{"formula": "monoclinic Ca5LaN4", "sg": "No. 12", "case": "(100)-oriented surface, 15.2 Å thick film", "xc": "DFT (LDA)", "electron work function [eV]": 3.10}
{"formula": "trigonal EuCd2Sb2", "sg": "No. 164", "xc": "DFT-r2SCAN", "average volume per atom [Å^3/atom]": 29.9}